Pca2_1 ZrO$_{2}$ (101) slab in vacuum (4 cation layers), polar axis [001], positive face: F⁻ added, negative face: O → F, 1 each per 37 Å² / r2SCAN+rVV10 (remark: not checked against measurements) / E$_{surf}$ (mean of both faces, relative to the crystal and free HF and H2O at 0 K) 1.22 J m⁻² / ΔE vs. bulk m-phase (P21/c) and free HF and H$_{2}$O at 0 K 738.6 meV per cation / ΔE$_{bulk}$ of the parent phase relative to the m-phase (P21/c) 34.8 meV per cation / energy change relative to the clean slab per surface charge pair added, with HF uptake and H$_{2}$O release (negative if favourable) -3.484 eV / E$_{vac}$(P+ face) − E$_{vac}$(P− face) -0.69 eV / ionisation potential shift relative to the clean slab (measured from the bulk valence band maximum, averaged over the two faces) 1.17 eV
free-standing (010) slab of monoclinic (P21/c) Hf$_{0.5}$Zr$_{0.5}$O$_{2}$ with 6 cation layers, alternating Hf and Zr planes, 3 H$_{2}$O adsorbed per 27 Å² cell on each surface / HSE06 on r2SCAN+rVV10 geometries (remark: the same calculation in r2SCAN+rVV10 missed its lab check) / E$_{surf}$ (mean of both faces, relative to the crystal and free H2O at 0 K) -0.40 J m⁻² / adsorption energy per H$_{2}$O relative to the bare film (negative if favorable) -0.971 eV
a free-standing (100) film of 6 cation layers cut from monoclinic (P21/c) HfO2, with 1 H2O taken up on each face per 27 Å² cell / PBEsol on r2SCAN+rVV10 geometries (remark: the same calculation in r2SCAN+rVV10 missed its lab check) / E$_{surf}$ (mean of both faces, relative to the crystal and free H2O at 0 K) 0.71 J m⁻² / adsorption energy per H$_{2}$O relative to the bare film (negative if favorable) -1.875 eV